Simulation summary

Formula  Symmetry  Theory  r2SCAN electron mean free path at 300 K [nm]
L12 TaIr3  Pm-3m  phonons alone in r²SCAN, at 300 K  21.5